Calculated properties

We ran HISS on a Ga vacancy with added 2 H near the interface of SiO2 on the polar faces of GaN (depth 3.3 Å in the GaN, Ga-polar (0001) face against SiO2, interface 1) (remark: one site in one model; a broken-symmetry spin state; the same calculation in HSE06 missed its lab check) and found that its +1/0 CTL relative to the GaN VBM is 0.88 eV.